Calculated properties

At the HSE06 level, an As vacancy with added 2 F near the interface of Al2O3 on As-terminated GaAs(001) (0.7 Å into the GaAs from interface 1, the upper As-terminated (001) face of GaAs against Al2O3) (remark: one site in one model; the defect moves or rebonds away from this site; includes a wider rearrangement of the stack; not checked against measurements) shows a binding energy (positive if bound) relative to 2 separate atoms of interstitial F 8.9 Å into the GaAs (Fermi level at the VBM of GaAs) of 7.80 eV.